Within r2SCAN+rVV10, the reaction Se-Se + H2O → Se-OH + H-Se of one molecule with one Se-Se bond in As$_2$Se$_3$ in non-crystalline form (at one 2.36 Å bond picked as typical, with the attacked Se bonded to 1 Se and 1 As, and the leaving Se to 1 Se and 1 As at an angle of 108° to the bond, before the molecule comes) (remark: a learned potential made the glass) is found to have a Bader charge of the attacked Se of -0.18 e and a Bader charge of the leaving Se of -0.14 e. The reaction Se-Se + H2S → Se-SH + H-Se of one molecule with one Se-Se bond in amorphous GeSe2 (at one 2.35 Å bond picked as typical, with the attacked Se bonded to 1 Se and 1 Ge, and the leaving Se to 1 Se and 1 Ge at an angle of 94° to the bond, at the transition state) was studied in r2SCAN+rVV10 (remark: a learned potential made the glass; the highest of 2 saddles; leaves out any barrier to the bond's final parting; a higher saddle may lie on the way), where its Bader charge of the attacked Se equals -0.17 e, its Bader charge of the leaving Se equals 0.06 e, its Bader charge of the molecule's S equals -0.36 e and its Bader charge of the transferred H equals 0.09 e.